First-principles data

r2SCAN+rVV10 predicts that MgMn2Sb2 in P-3m1 has a largest atomic moment of 4.17 μB, a magnetisation of 0.00 T and a lead of parallel spins over the best other order of -244 meV per magnetic atom. r2SCAN predicts that FeIr in Pm-3m has a largest atomic moment of 3.35 μB, a magnetisation of 0.00 T, a size of the spin polarisation at Fermi level of 0.0 % and a lead of parallel spins over the best other order of -138 meV per magnetic atom. r2SCAN predicts that YbNiBN in P4/nmm (remark: the magnetic order is undecided) has a largest atomic moment of 0.34 μB, a magnetisation of 0.00 T, a size of the spin polarisation at Fermi level of 0.0 % and a lead of parallel spins over the best other order of -4 meV per magnetic atom. r2SCAN gives trisilver tetroxide in P21/c (remark: the magnetic order is undecided) a largest atomic moment of 0.12 μB, a magnetisation of 0.08 T, a size of the spin polarisation at Fermi level of 19 % and a lead of parallel spins over the best other order of 3 meV per magnetic atom. r2SCAN predicts that WCoP in P4/nmm has a largest atomic moment of 0.54 μB, a magnetisation of 0.00 T, a size of the spin polarisation at Fermi level of 0.0 % and a lead of parallel spins over the best other order of -5 meV per magnetic atom. r2SCAN predicts that Sr2RuIr3 in R-3m has a largest atomic moment of 1.29 μB, a magnetisation of 0.21 T, a size of the spin polarisation at Fermi level of 31 % and a lead of parallel spins over the best other order of 33 meV per magnetic atom. r2SCAN gives GdP5 in P21/m a largest atomic moment of 7.04 μB, a magnetisation of 0.00 T and a lead of parallel spins over the best other order of -2 meV per magnetic atom. r2SCAN predicts that antiperovskite Fe3SnN in Pm-3m has a largest atomic moment of 2.14 μB, a magnetisation of 1.27 T, a size of the spin polarisation at Fermi level of 36 % and a lead of parallel spins over the best other order of 11 meV per magnetic atom. r2SCAN gives Ba2Mn2OSe2F2 in I4/mmm a largest atomic moment of 4.02 μB, a magnetisation of 0.00 T and a lead of parallel spins over the best other order of -118 meV per magnetic atom. r2SCAN predicts that Pa3Tc3Ga8 in Immm (remark: the magnetic order is undecided) has a largest atomic moment of 0.75 μB, a magnetisation of 0.04 T, a size of the spin polarisation at Fermi level of 8 % and a lead of parallel spins over the best other order of 1 meV per magnetic atom. r2SCAN gives NaNiH3 in Pm-3m a largest atomic moment of 0.84 μB, a magnetisation of 0.00 T and a lead of parallel spins over the best other order of -53 meV per magnetic atom. r2SCAN predicts that TlCrGeS4 in Pm has a largest atomic moment of 2.68 μB, a magnetisation of 0.00 T and a lead of parallel spins over the best other order of -37 meV per magnetic atom. r2SCAN predicts that ThRuSi in P4/nmm has a largest atomic moment of 0.06 μB, a magnetisation of 0.04 T and a size of the spin polarisation at Fermi level of 76 %. r2SCAN+rVV10 predicts that LaCuP in P-6m2 has a largest atomic moment of 0.19 μB, a magnetisation of 0.12 T, a size of the spin polarisation at Fermi level of 42 % and a lead of parallel spins over the best other order of 20 meV per magnetic atom. r2SCAN gives Nb2PtAl in F-43m a largest atomic moment of 0.46 μB, a magnetisation of 0.16 T, a size of the spin polarisation at Fermi level of 76 % and a lead of parallel spins over the best other order of 23.5 meV per magnetic atom. r2SCAN+rVV10 gives KCrSe3 in Cmcm a largest atomic moment of 2.79 μB, a magnetisation of 0.00 T and a lead of parallel spins over the best other order of -1.1 meV per magnetic atom.